bare θ-TaN(0001), ending in Ta, ordered monolayer of the carboxylic acid C11H5F17O2 (R-COOH → RCOO* + ½ H2, R = 1H,1H,2H,2H-perfluorodecyl), 3.36 molecules per nm², 1 per cell by BEEF-vdW on rev-vdW-DF2 geometries (remark: not checked against measurements; the uncoated surface has a lower, rebuilt form; a carboxylate has bent over, and binds through its carbon too) → ΔE_rxn per molecule (vs uncoated surface + gas, negative if favourable) -3.70 eV
amorphous GaZnO_x (Ga/Zn = 1/2), Zn atom (bonded to 4 O; 2.86 Å from the defect) at interstitial H (charge +1; as a hydroxyl; nearest metals Ga at 2.2 Å, Ga at 2.4 Å, Zn at 2.5 Å, Zn at 2.7 Å and Zn at 2.9 Å) by r2SCAN meta-GGA (remark: not checked against measurements; a learned potential made the glass; without the cell's charged background, about 0.2 eV higher per unit of positive charge; with the core hole its sign may differ) → initial-state chemical shift of the Zn 1s binding energy from its mean in the defect-free film -0.08 eV, initial-state Zn 1s core-level binding energy shift relative to the same atom in the defect-free structure 0.25 eV
rearranged form of amorphous InGaZnO4 with OH, then modified (OH replaced by Br: 6.9 per nm²), recoil ejection of InBr from the surface, kick along the outward normal to the group InBr as a whole, which has 3 In-O and 2 In-Br bonds to the surface and whose In lies 1.83 Å below the highest atom, 1.16 nm² cell at 0 K, one trajectory after a recoil of 8.896 eV by r2SCAN molecular dynamics (remark: a learned potential made the glass) → outgoing polar angle θ_out of InBr2 at the point of escape 44 °, in-plane centre-of-mass kinetic energy of the InBr2 group as it comes free 0.53 eV, internal (rotational + vibrational) kinetic energy of the ejected InBr2 as it comes clear 0.22 eV, substrate kinetic energy as InBr2 escapes from the surface 1.34 eV, max atomic displacement (slab atoms, at the time of InBr2 escape) 1.19 Å
a-InGaZnO (In:Ga:Zn = 1:3:6), O atom (bonded to 1 In and 3 Zn at 1.92 to 2.24 Å), defect-free, quenched sample 5 by r2SCAN with semicore states (remark: such values missed their lab check; a learned potential made the glass) → electric quadrupole coupling constant C_Q of the O-17 nucleus -2.17 MHz
amorphous InGaO_x (In/Ga = 2/1), O atom (bonded to 2 In and 1 Ga; 2.63 Å from the defect) at an O vacancy holding one H (charge +1; as H on metal; the missing O was bonded to 2 In and 2 Ga; nearest metals In at 1.9 Å, Ga at 2.0 Å, In at 2.1 Å, Ga at 2.9 Å and Ga at 3.6 Å) by r2SCAN meta-GGA (remark: not checked against measurements; a learned potential made the glass; includes a lasting rearrangement of the glass; without the cell's charged background, about 0.2 eV higher per unit of positive charge; with the core hole its sign may differ) → initial-state chemical shift of the O 1s binding energy from its mean in the defect-free film -0.32 eV, initial-state O 1s core-level binding energy shift relative to the same atom in the defect-free structure -0.21 eV
glassy Al3O3N, one triplet O2 molecule, at one cell's lowest site, centred 2.15 Å from the nearest atom of the undisturbed glass, closest contact O to Al 1.95 Å, at rest by r2SCAN+rVV10 (remark: a learned potential made the glass; bonds of the glass change; the search can miss sites where the gas takes an electron or reacts; the gas is partly an ion, which semilocal DFT favours; some of the gas's spin passes to the glass) → highest harmonic normal-mode frequency of the gas species with the glass network fixed 1150 cm^-1, ω_harm of the guest (2nd highest mode, fixed host) 560 cm^-1, 3rd highest guest harmonic frequency in the frozen-host approximation 390 cm^-1, harmonic wavenumber ν̃ of the 4th highest guest mode in a rigid glass matrix 320 cm^-1, harmonic wavenumber ν̃ of the 5th highest guest mode in a rigid glass matrix 300 cm^-1, harmonic wavenumber ν̃ of the 6th highest guest mode in a rigid glass matrix 200 cm^-1
cubic ruthenium aluminide (RuAl) (space group Pm-3m), suspended 1.83 nm diameter [110]-oriented nanowire, 84 atoms per repeat, as Al42Ru42 by PBEsol on rescaled r2SCAN geometries (remark: functionals differ widely on its moments) → largest atomic moment, m_max 0.58 μ_B, minimum local magnetic moment (negative if antiparallel to the largest) -0.58 μ_B, sum of local magnetic moments per 84-atom cell 0.00 μ_B
grain-boundary diffusion of Si in the Σ9 (114)[1-10] symmetric tilt boundary of bcc W by r2SCAN meta-GGA (remark: this method missed its lab check; may depend on the cell's width) → energy barrier for Si interstitial or interstitialcy migration along [22-1] 4.44 eV
Ti diffusion in fcc Al along the Σ3 (111) symmetric tilt grain boundary with tilt axis [1-10] by RPBE (remark: the same calculation in r2SCAN missed its lab check) → diffusion activation energy along [1-10], including any defect formation 2.01 eV, diffusion activation energy along [11-2], including any defect formation 2.01 eV, activation energy in the easiest direction minus the bulk value -0.05 eV, activation energy in the easiest direction minus the bulk value, plus the segregation energy -0.07 eV
(101)-oriented alpha-cristobalite SiO2 with 4.9 Q3 Si-OH surface sites per nm², band of the Si-O stretch of OH bonded to Si (mixed with the bend of OH bonded to Si; motion of the slab's own bonds; the higher in wavenumber of 2 such; 4 modes per cell) at the reacting site after the step O-H* + Si(nPr)(OMe)3 → O-Si(nPr)(OMe)2* + MeOH, 1.6 nm² cell by r2SCAN+rVV10 (remark: such values missed their lab check in r2SCAN+rVV10; the product may have lower forms) → harmonic band position averaged over modes with intensities as weights 967 cm^-1
baddeleyite-type hafnium oxide, Ag_i center, charge 0, spin 1/2, about C1 symmetry, nucleus: O with 4 Hf at 2.11 to 2.32 Å, 2.9 Å from the atom with the most spin by r2SCAN on HSE06 geometries (remark: this charge is never the stable one) → ¹⁷O nuclear quadrupole coupling e²Qq/h 0.50 MHz, ∫(ρ↑ − ρ↓) dV over the atom's Voronoi cell 0.062 electrons
SiHCl3* → SiCl3* + H* step on a CoSi(100) slab with Co/Si termination and 0.6 iPr-dad per nm² already adsorbed, 1.56 nm² cell, iPr-dad: 1,4-diisopropyl-1,4-diazabutadiene by RPBE//rev-vdW-DF2 (remark: the clean surface's value is doubtful; the clean surface's cell may differ in width) → ΔEa,app (covered − clean), with gas-phase reference states -0.36 eV